| formula | symmetry | functional | remark | result |
|---|---|---|---|---|
| UPdGa₅ | P4/mmm, tetragonal | r2SCAN | - | magnitude of the U spin magnetic moment with spin-orbit coupling 2.04 μB |
| Ca₂ScPt₄Si₃ | P4̄m2, tetragonal | r2SCAN | - | DOS(EF) (with SOC) 0.46 per eV per atom; E_coh with spin-orbit coupling 5.33 eV atom⁻¹ |
| Fe₇(AsO₄)₆ | P1̄, triclinic | r²SCAN+U | - | log-log slope of magnetic moment versus volume 0.07; bulk modulus B 99.0 GPa |
| YAgOTe | P4/nmm, tetragonal | r²SCAN shifted to the HSE06 gap | - | refractive index in the long-wavelength limit 2.78; high-frequency dielectric constant 7.71; refractive index n (λ = 589 nm) 3.11; optical anisotropy Δn in the long-wavelength limit 0.084; birefringence Δn at 589 nm 0.003; energy at which direct absorption first reaches 1 per micrometre 2.23 eV |
| RbBe₂AlF₈ | R3̄m, rhombohedral | r2SCAN | - | in-plane (ab) electron effective mass 0.65 m_0; electron m* (∥ c) 0.58 m_0 |
| Tb₆Br₇ | C2/m, monoclinic | r²SCAN+rVV10 | 4f moments left out | log-log slope of magnetic moment versus volume 0.54; bulk modulus B 30.9 GPa |
| Eu₆ReO₁₂ | R3̄, rhombohedral | r2SCAN | - | mean atomic volume 14.5 A^3/atom |
| Zr₅Sb | Cmmm, orthorhombic | r2SCAN | - | elastic stiffness constant C44 46.1 GPa; elastic stiffness constant C55 79.1 GPa; elastic stiffness constant C66 45.2 GPa |
| Ca₂MgPd₅Ga₂ | P4/mbm, tetragonal | r2SCAN | - | unscreened Drude plasma energy 4.43 eV; unscreened plasma energy (minimum over polarisation directions) 3.56 eV; lowest volume plasmon energy Ep 8.24 eV; localised surface plasmon Q factor (−ε1/ε2) for 633 nm light 0.78; solar absorptance at zero transmittance 33 %; T_lum (film thickness 10 nm) 38 % |
| Cs₄MnGe₃Br₁₂ | Im3̄m, cubic | r²SCAN+U+rVV10 | - | E_hull 19 meV per atom; density 4.48 g/cm³ |
| C₁₄H₁₀BrNS | P1̄, triclinic | r²SCAN+rVV10 | - | ratio of bulk to shear moduli (K/G) 2.49; longitudinal sound velocity 3.28 km s⁻¹; transverse acoustic velocity 1.68 km s⁻¹; average acoustic velocity 1.88 km s⁻¹; Debye temperature 254 K; minimum lattice thermal conductivity 0.76 W m⁻¹ K⁻¹ |
| La₉InSn₂ | P4/mmm, tetragonal | r2SCAN | - | In 5p PDOS per atom integrated over occupied states 2.2; indium 5p band centre (filled states only, Fermi level at zero) -1.16 eV; Sn 5s PDOS per atom integrated over occupied states 1.3; tin 5s band centre (filled states only, Fermi level at zero) -7.10 eV; Sn 5p PDOS per atom integrated over occupied states 2.9; tin 5p band centre (filled states only, Fermi level at zero) -1.88 eV |
| Y6ZnBi2 | P-62m | r²SCAN+rVV10 | - | mean Bader basin volume V_Bader of Y 21.7 Å³; mean Bader basin volume V_Bader of Zn 36.8 Å³; mean Bader basin volume V_Bader of Bi 45.0 Å³ |
| Hf₂Co₃Ir | R3̄m, rhombohedral | r2SCAN | - | size of the Co NMR quadrupolar coupling CQ 49.2 MHz; highest ν_NQR(Co) 10.2 MHz |
| NaDyS₂ | R3̄m, rhombohedral | r2SCAN | 4f levels left out | dE_g/dP -45.5 meV/GPa; theoretical volume deformation potential of the band gap aV 2.21 eV; theoretical derivative of the smallest direct gap with respect to ln V 1.50 eV; bulk modulus B 48.7 GPa |
| Sr2Cu7 | R-3m | r2SCAN | - | absorptive part of the interband relative permittivity at 3 eV 7.4; absorptive part of the interband relative permittivity at 5 eV 4.9 |
| CsAs4O6I | P6/mmm | r²SCAN+rVV10 shifted to the HSE06 gap | - | refractive index in the long-wavelength limit 2.03; high-frequency dielectric constant 4.13; refractive index n (λ = 589 nm) 2.10; optical anisotropy Δn in the long-wavelength limit 0.150; birefringence Δn at 589 nm 0.174; Abbe value 20 |
| CsCa2Br5 | Immm | r²SCAN+SOC | - | valence-band spin splitting 0.00 meV; valence-band linear Rashba/Dresselhaus spin-splitting coefficient 0.00 eV Å; conduction band spin-splitting energy 0.00 meV; coefficient α of the linear-in-k spin splitting in the conduction band 0.00 eV Å |
| Ba₃Mg₃Ag₈ | Immm, orthorhombic | r2SCAN | - | width of the hyperbolic region 0.00 eV; mean imaginary part of the interband dielectric function from 800 to 2500 nm 41 |
| Pt5ZnTe | P4/mmm | r2SCAN | - | plasma frequency 2.53 eV; √⟨v_F²⟩ 4.74 ×10⁵ m/s; product of electrical resistivity ρ and carrier mean free path λ 40.3 ×10⁻¹⁶ Ω m²; lowest plasma frequency ωp 2.35 eV; ωp,max 2.61 eV; electrical resistivity times electron mean free path (ρ·λ) for transport along the best axis 36.3 ×10⁻¹⁶ Ω m² |
| Ca2CoIrO6 | P21/c | r²SCAN+U | - | elastic stiffness constant C11 222 GPa; elastic stiffness constant C12 115 GPa; elastic stiffness constant C13 105 GPa; elastic stiffness constant C22 234 GPa; elastic stiffness constant C23 115 GPa; elastic stiffness constant C33 237 GPa |
| V₂CrMn | F4̄3m, cubic | r2SCAN | - | intensity reflection coefficient at 450 nm 60 %; intensity reflection coefficient at 550 nm 56 %; intensity reflection coefficient at 633 nm 54 %; intensity reflection coefficient at 650 nm 54 % |
| Ba3Ga3As5 | R-3c | r²SCAN+rVV10 | - | Ba 5p PDOS per atom integrated over occupied states 6.0; centroid of the occupied Ba 5p PDOS (E_VBM = 0) -13.47 eV; Ga 4s PDOS per atom integrated over occupied states 1.1; centroid of the occupied Ga 4s PDOS (E_VBM = 0) -6.98 eV; Ga 4p PDOS per atom integrated over occupied states 2.0; As 4s PDOS per atom integrated over occupied states 1.6 |
| SrZn₂Al₂ | I4/mmm, tetragonal | r2SCAN | - | ρ × λ (worst axis) 15.1 ×10⁻¹⁶ Ω m² |
| Zr6PdBi2 | P-62m | r2SCAN | - | E_form -0.47 eV atom⁻¹ |
| MgAl₂O₄ | R3m, rhombohedral | HSE06 | - | theoretical band-gap energy 6.37 eV |
| LaCoPdSb₂ | P4/nmm, tetragonal | r2SCAN | - | DOS(EF) (with SOC) 0.39 per eV per atom |
| Mg₃Ti₂O₇ | Cmc2₁, orthorhombic | r2SCAN | - | conduction-band effective mass 2.70 m_0 |
| BaCaSn₃ | Cmcm, orthorhombic | r2SCAN | - | absorptive part of the interband relative permittivity at 0.5 eV 16; absorptive part of the interband relative permittivity at 0.75 eV 20; absorptive part of the interband relative permittivity at 1 eV 20; absorptive part of the interband relative permittivity at 1.25 eV 16; absorptive part of the interband relative permittivity at 1.5 eV 18; absorptive part of the interband relative permittivity at 2 eV 13 |
| TmTi2Ga4 | I4/mmm | r2SCAN | - | mean atomic volume 17.4 A^3/atom |
| ScAu₇Zn₅ | Imm2, orthorhombic | r2SCAN | - | L* value 85; colour parameter a* 1; b* (CIELAB color) 4; C*ab 5 |
| Cs₂RbPtO₂ | Pnnm, orthorhombic | r²SCAN+rVV10 | - | mean Bader basin volume V_Bader of Cs 34.2 Å³; mean Bader basin volume V_Bader of Rb 26.7 Å³; mean Bader basin volume V_Bader of Pt 33.0 Å³; mean Bader basin volume V_Bader of O 15.9 Å³ |